Relaxed structures from a DFT study of one H2 molecule in silicon-rich hydrogenated amorphous silicon nitride (SiN:H) with 13% H (modelled as Si52N56H16)

They can include metastable forms, forms that only their symmetry keeps from distorting, and reference structures, such as a clean host or a free molecule. Many lattices were held, and may come from another functional. Learned potentials proposed many of the starting structures, and made any amorphous part.

A cell of the film with one added H2 (18 H, 56 N and 52 Si atoms), relaxed in r2SCAN+rVV10:
126
Lattice="11.099 -0.0398 -0.0153 -0.0393 11.3021 -0.1179 -0.0156 -0.1183 11.2209" pbc="T T T"
N 1.461 7.102 -0.012
Si 3.172 7.535 -0.038
Si 8.294 7.877 -0.019
N 7.546 9.409 0.039
Si 0.863 5.431 0.073
Si 10.65 1.604 0.294
Si 1.66 2.603 0.344
N 9.946 8.07 0.474
Si 3.594 4.76 0.599
N 10.346 5.112 0.572
N 5.016 10.09 0.589
N 9.329 2.6 0.893
N 1.931 4.316 0.861
Si 0.823 10.468 0.889
N 4.076 6.391 0.974
H 4.398 1.165 1.067
Si 7.449 6.031 1.07
Si 3.527 9.423 1.141
N 2.481 10.796 1.098
Si 6.457 9.539 1.346
H 8.201 0.696 1.366
H 5.296 3.301 1.389
N 10.957 0.402 1.487
Si 2.986 1.118 1.457
N 4.329 3.584 1.519
H 8.439 0.136 1.793
Si 5.483 6.518 2.017
H 6.199 1.443 2.136
Si 10.432 8.275 2.103
N 0.653 9.409 2.214
Si 10.022 5.518 2.264
N 6.36 8.091 2.349
H 6.983 10.491 2.32
N 8.468 6.272 2.475
N 0.049 6.819 2.57
N 3.272 8.593 2.695
Si 9.314 2.571 2.757
N 2.799 1.729 3.055
Si 3.641 3.196 3.059
N 9.176 8.846 3.156
Si 10.738 0.689 3.255
N 10.1 4.078 3.269
Si 7.855 7.727 3.38
Si 1.912 9.41 3.448
H 6.074 10.783 3.517
Si 6.176 1.713 3.589
N 4.992 6.06 3.611
N 7.813 2.48 3.785
N 5.105 3.033 3.926
Si 3.76 7.382 3.895
H 7.986 5.038 4.121
N 2.321 6.349 4.073
Si 0.76 6.991 4.112
N 5.557 0.126 4.212
Si 9.584 10.15 4.311
N 2.667 10.703 4.287
Si 1.995 0.953 4.356
Si 2.458 4.668 4.413
Si 5.172 4.59 4.671
N 1.067 8.583 4.71
H 8.277 10.644 4.843
Si 7.877 3.83 4.929
Si 4.284 10.408 4.935
Si 10.541 4.409 4.954
N 10.639 6.139 4.975
N 4.328 8.595 5.043
N 1.067 3.909 5.239
N 3.725 4.773 5.556
N 6.434 4.178 5.767
N 2.429 1.596 5.926
Si 7.458 7.929 5.915
N 9.241 3.85 6.019
Si -0.017 9.173 6.02
N 6.202 6.807 6.285
Si 10.323 6.925 6.426
Si 5.074 8.1 6.536
Si 1.485 2.878 6.595
N 6.472 9.201 6.591
N 4.44 10.949 6.606
H 10.924 1.387 6.668
H 4.804 2.244 6.908
N 8.807 7.574 6.919
Si 6.339 5.288 7.031
H 6.992 0.491 7.055
Si 3.755 1.205 7.055
Si 3.325 5.12 7.134
N 0.128 2.149 7.349
Si 6.055 10.68 7.321
H 1.144 10.761 7.384
N 10.549 5.525 7.494
N 0.282 10.219 7.506
N 2.258 6.455 7.638
N 2.498 3.728 7.674
Si 9.255 4.408 7.733
H 8.97 1.239 7.906
N 4.849 5.285 7.873
N 7.639 4.943 8.104
Si 3.341 7.774 8.154
H 2.545 9.002 8.361
Si 0.723 6.092 8.502
Si 10.092 1.889 8.629
Si 9.193 7.945 8.575
N 9.127 9.631 9.007
N 10.881 7.462 9.05
N 6.139 10.477 9.075
Si 10.713 10.413 9.154
H 2.181 11.032 9.187
Si 3.167 0.869 9.331
N 9.583 3.426 9.259
Si 2.437 3.828 9.356
Si 4.878 5.751 9.517
Si 7.264 5.637 9.646
N 8.145 7.131 9.608
N 1.065 4.857 9.651
N 4.01 7.267 9.673
N 10.564 0.774 9.872
Si 7.731 10.292 9.855
N 2.32 2.258 9.971
N 3.834 4.529 10.141
H 8.133 0.349 10.384
Si 5.101 11.137 10.375
N 0.513 9.732 10.519
Si 0.19 8.041 10.636
Si 9.247 3.857 10.984
N 7.744 4.69 11.047
H 5.983 0.928 11.053

A cell of the film with one added H2 (18 H, 56 N and 52 Si atoms), relaxed in r2SCAN+rVV10:
126
Lattice="11.099 -0.0398 -0.0153 -0.0393 11.3021 -0.1179 -0.0156 -0.1183 11.2209" pbc="T T T"
N 7.523 9.39 -0.061
Si 0.83 5.424 0.005
Si 10.596 1.576 0.226
Si 1.613 2.599 0.279
N 9.928 8.051 0.393
Si 3.562 4.764 0.537
N 10.313 5.079 0.507
N 5.013 10.122 0.542
N 9.265 2.558 0.829
N 1.898 4.314 0.796
Si 0.795 10.452 0.809
N 4.055 6.398 0.907
H 4.351 1.182 0.984
Si 7.425 6.027 1
N 2.451 10.795 1.025
Si 3.522 9.434 1.074
H 5.26 3.305 1.33
Si 6.484 9.596 1.275
N 10.887 0.359 1.403
Si 2.945 1.119 1.39
N 4.293 3.588 1.459
Si 5.465 6.556 1.946
H 6.184 1.458 2.047
Si 10.423 8.243 2.019
N 0.639 9.383 2.126
H 7.113 10.621 2.134
Si 9.994 5.489 2.199
N 6.364 8.142 2.286
N 8.438 6.245 2.409
N 0.032 6.784 2.488
N 3.255 8.591 2.624
Si 9.269 2.546 2.685
N 2.767 1.721 2.993
Si 3.604 3.191 2.996
N 9.179 8.799 3.081
Si 10.675 0.652 3.174
N 10.072 4.047 3.205
Si 7.843 7.714 3.309
Si 1.887 9.404 3.369
Si 6.144 1.71 3.503
N 4.977 6.074 3.537
H 6.177 10.758 3.597
N 7.776 2.473 3.72
Si 3.735 7.38 3.827
N 5.072 3.026 3.857
N 2.296 6.346 4.009
Si 0.732 6.979 4.036
N 5.546 0.112 4.133
H 7.982 5.027 4.067
Si 9.542 10.115 4.219
N 2.639 10.697 4.213
Si 1.955 0.944 4.291
Si 2.428 4.663 4.355
Si 5.149 4.591 4.594
N 1.031 8.578 4.626
H 8.194 10.525 4.715
Si 7.853 3.819 4.87
Si 10.513 4.392 4.89
N 10.609 6.124 4.897
Si 4.256 10.402 4.856
N 4.299 8.592 4.975
N 1.038 3.904 5.191
H 9.117 1.01 5.485
N 3.705 4.779 5.486
H 9.798 1.197 5.733
N 6.407 4.179 5.695
Si 7.435 7.924 5.839
N 2.403 1.59 5.857
Si 11.044 9.123 5.922
N 9.216 3.842 5.966
N 6.176 6.807 6.213
Si 10.299 6.911 6.349
Si 1.463 2.868 6.541
Si 5.051 8.1 6.466
N 6.45 9.2 6.518
N 4.411 10.941 6.532
H 4.782 2.234 6.838
N 8.783 7.562 6.843
H 6.965 0.488 6.968
H 0.271 1.099 7.048
Si 3.729 1.199 6.985
Si 6.311 5.289 6.96
Si 3.307 5.122 7.067
Si 6.03 10.68 7.246
N 0.196 2.076 7.374
N 10.526 5.514 7.422
N 0.28 10.206 7.436
H 1.278 10.443 7.453
N 2.488 3.73 7.606
N 2.235 6.455 7.569
Si 9.22 4.413 7.67
N 4.827 5.291 7.809
H 8.93 1.252 7.86
N 7.605 4.939 8.036
Si 3.323 7.768 8.086
H 2.532 8.998 8.3
Si 0.7 6.086 8.431
Si 9.169 7.937 8.497
Si 10.064 1.89 8.57
N 9.098 9.63 8.914
N 10.856 7.454 8.972
N 6.117 10.493 9.001
Si 10.68 10.403 9.083
H 2.162 11.034 9.132
N 9.551 3.426 9.19
Si 3.145 0.874 9.267
Si 2.412 3.824 9.289
Si 4.852 5.752 9.454
N 8.129 7.115 9.532
N 1.036 4.851 9.581
Si 7.234 5.632 9.579
N 3.989 7.27 9.606
N 10.52 0.757 9.806
Si 7.708 10.291 9.777
N 2.302 2.258 9.918
N 3.804 4.535 10.078
Si 5.082 11.156 10.308
H 8.11 0.334 10.351
N 0.492 9.721 10.434
Si 0.169 8.031 10.555
Si 9.205 3.835 10.92
H 5.958 0.956 10.974
N 7.707 4.679 10.982
N 1.423 6.979 11.133
Si 3.135 7.422 11.116
Si 8.258 7.746 11.126
